Task: estimate the DFT (PBEsol) result for hcp Co.
Answer: calculated band-gap energy 0.0 eV
Measurements on it find a band gap of 0 eV (a metal, no gap).

Q: What does r2SCAN meta-GGA give for Ta3Ru2 (R-3m) (in the Mo3Ru2 lattice)?
A: The calculated band-gap energy is 0.0 eV.

Q: What does r2SCAN meta-GGA give for Mg2Cd5STe6 (Cm)?
A: The calculated band-gap energy is 1.4 eV.

Q: What does B1WC give for Sr2Bi2O2Se3 (C2/m)?
A: The calculated band-gap energy is 1.9 eV.

Q: What does DFT-LDA give for MnPb2 (I4/mcm) (in the MnSn2 lattice)?
A: The calculated band-gap energy is 0.0 eV.

Task: estimate the r2SCAN meta-GGA result for Ba4Ga (I4/m).
Answer: calculated band-gap energy 0.0 eV

Task: estimate the PBE0-1/3 result for Ga8AsP3Sb4 (C2).
Answer: calculated band-gap energy 2.6 eV

Q: What does HSE06+D3 give for C4H6N2S2Ge (Pmmn)?
A: The calculated band-gap energy is 4.6 eV.